Computed values

Compound	Symmetry	System	Functional	Result
indium gallium arsenide In3GaAs4	P3m1, No. 156	Sn on the Ga site (Sn_Ga), substituted fraction x = 1/4	DFT-r2SCAN	unit-cell edge length a 4.276 angstrom; c lattice constant 13.95 angstrom; mean dopant–neighbour distance over the 4 closest atoms 2.707 angstrom; relative variation of the volume per atom 1.881 %
PtNi2CuAl4	P4mm	(110) surface, 10.3 Å film	DFT-r2SCAN	vacuum work function 4.8 eV
Ta3MoS7Se	R3m, No. 160	neutral Se-on-Ta antisite (Se_Ta) (site 3 of 3), 36-atom simulation cell	r2SCAN+D3(BJ)	D(E) averaged from about 0.4 eV below to about 0.4 eV above E_F 0.347 states/eV per atom
Rb2Co2NiS4	Fmmm	(110) surface, 4.9 Å film	DFT-r2SCAN	ionization potential 2.8 eV